Simulation summary

- bare Mo(110), surface Mo atom (bonded to 10 Mo, and to O and S of the adsorbate; 0.1 Å above the adsorbate-free surface's top heavy atom) beside reacted MeSO3H (split into CH3OS (on Mo), O (on Mo) and OH (on Mo)), coverage 0.89 per nm²: r2SCAN on r2SCAN+rVV10 geometries (remark: other products may be lower) Bader charge of Mo (ground state) 0.43 e, Bader charge of Mo (with the core hole, counting its charge) -0.02 e